{"formula": "triclinic Li3Fe2HP4O14", "sg": "No. 2", "xc": "r²SCAN+U", "calculated band gap [eV]": 3.6}
{"formula": "monoclinic KSr2AcS4", "sg": "No. 10", "xc": "HSE06 hybrid DFT", "calculated band gap [eV]": 2.7}
{"formula": "triclinic Ta2VF12", "sg": "No. 2", "xc": "HSE06 hybrid DFT", "calculated band gap [eV]": 3.0}
{"formula": "rhombohedral K3Tl4InBr8", "sg": "No. 166", "xc": "HSE06 hybrid DFT", "calculated band gap [eV]": 2.7}
{"formula": "TlRhNpSe3", "sg": "Cmcm", "xc": "r²SCAN+rVV10", "calculated band gap [eV]": 0.0}
{"formula": "tetragonal YCo2GeB", "sg": "No. 107", "xc": "HSE06 hybrid DFT", "calculated band gap [eV]": 0.0}
{"formula": "FeGa2(PO4)3", "sg": "C2", "xc": "HSE06 hybrid DFT", "calculated band gap [eV]": 4.5}
{"formula": "monoclinic Li3La2NpSe6", "sg": "No. 12", "xc": "r²SCAN+rVV10", "calculated band gap [eV]": 1.1}